First-principles data

formula, space group, system, theory, result
NbCuSi, No. 62, (101) facet, DFT-r2SCAN, work function 4.81 eV
TaVW, I4mm, (110) surface, DFT-r2SCAN, work function 4.82 eV
HfNb2Mo, No. 225, (110) facet, DFT-r2SCAN, surface energy per unit area 2.12 J/m^2
weberite-type Tb3NbO7, -, -, DFT-r2SCAN, cell volume per atom 13.4 A^3/atom
ZnTiF6, No. 148, (01-12) facet, DFT-r2SCAN, ionization potential (IP) 9.90 eV
HfPtZn2, No. 63, neutral zinc vacancy defect (VZn), DFT-r2SCAN, vacancy-induced change in total magnetic moment 0.00 μB
YHgIn, No. 189, -, DFT-r2SCAN, enthalpy of formation -0.56 eV atom⁻¹
LuMgCrS4, No. 74, -, DFT-r2SCAN, largest atomic magnetic moment 2.80 μB; magnetization 0.00 T; min(E_non-FM) − E_FM -6 meV per magnetic atom
Li32Ta31SbO64, No. 187, -, DFT-r2SCAN, cell volume per atom 9.6 A^3/atom
Sc2H3As3O9, No. 62, -, DFT-r2SCAN, net spin moment 0.00 μB/atom
Cu2MgSiS4, I-42m, face: (0 0 1), "r2SCAN+rVV10, with faces that a learned potential relaxed and DFT didn't", "nanoparticle formation energy ΔE_f at a size of 5 nm, using slab models relaxed only with a machine-learned interatomic potential -0.742 eV atom⁻¹"
MnFeSn4, No. 97, -, DFT-r2SCAN, enthalpy of formation 0.07 eV atom⁻¹
Ca2Pd6Sb, No. 166, "(0001) facet, sites: 1", "RPA, on RPBE's structures", RPA adsorption energy of H -0.66 eV
La3Zn2Ga9, No. 71, -, DFT-r2SCAN, net spin moment 0.00 μB/atom
Li2Cu4S3, No. 12, (100) facet, DFT-r2SCAN, surface energy per unit area 0.41 J/m^2
Sr4Ti3IrO12, P4/m, -, DFT-HSE06, largest atomic magnetic moment 0.45 μB; magnetization 0.00 T; min(E_non-FM) − E_FM -61 meV per magnetic atom